Simulation summary

SrHgSi (P63/mmc), +0.8% [0001] uniaxial strain
functional: DFT-PBEsol
strain energy E_s: 0.275 meV atom⁻¹
uniaxial stress σ (positive in tension): 0.468 GPa

Sr3Al2O6 (I4/mmm)
functional: DFT-r2SCAN
effective mass of electrons: 0.61 m_e

KLiMg2Bi2 (P4mm)
functional: AM05
computed min. direct gap: 0.485 eV

Hf3N4 (C2/m), (001) in-plane biaxial strain of -0.75%
functional: DFT-r2SCAN
remark: without LO-TO splitting
highest Γ-point phonon frequency: 773 cm⁻¹

Ga3AlPAs3 (P3m1)
functional: DFT-PBEsol
ΔH_f: -0.35 eV/atom

BaCaAs2 (P-6m2), +2% uniaxial strain along [1-100], other dimensions held
functional: DFT (LDA)
lowest ω_opt(Γ) (< 0 if imaginary): 90.91 cm⁻¹

YScBi2O8 (P2)
functional: DFT-PBEsol
effective mass of electrons: 0.37 m_e

C2H3AgClN (P21/m), at 6 GPa
functional: PET-OMat-S+D3(BJ) (machine-learned potential)
cell volume per atom: 10.5 Å³/atom